Simulation summary

Task: estimate the r2SCAN result for hexagonal Ag₂Th [P6/mmm] (remark: doubtful).
Answer: density of states N(E) averaged over approximately EF ± 0.2 eV 0.491 states/eV per atom